First-principles data

Formula  Space group  Case  Method  Remark  Result
2H-CuGaO2  -  (10-10) surface, 5.2 Å film  DFT (PBE)  -  surface formation energy 0.59 J/m2
antimony tritelluride  #166  nanosheet, 2 layers  HSE06+D3(BJ)  -  calculated minimum vertical band gap 0.599 eV
SnHgTi2  #47  (110) surface, 4.8 Å film  DFT (LDA)  -  mean density of states in a window of roughly ±0.2 eV centred on E_F 1.281 states/eV per atom
NiFeTe2  #164  (11-20) surface, 7.8 Å film  optB86b-vdW  doubtful  mean density of states in a window of roughly ±0.2 eV centred on E_F 0.857 states/eV per atom
NbTiHfN3  #107  -  PET-OMat-S (machine-learned potential)  -  lowest ω_opt(Γ) (< 0 if imaginary) 121.9 cm⁻¹
NiFeB2  #31  (010) surface, 5.2 Å film  DFT (PBEsol)  -  vacuum work function 4.59 eV
argutite (germanium oxide)  -  (110) surface, 6.3 Å film  PET-MAD-S 1.6 (machine-learned potential)  -  surface formation energy 0.92 J/m2
C11b molybdenum digermanide  -  (101) surface, 12.4 Å film  DFT (PBE)  -  avg. NN distance r_NN 2.662 angstrom; film thickness measured between the outermost atomic centers 11.25 angstrom; min. internuclear distance 2.630 angstrom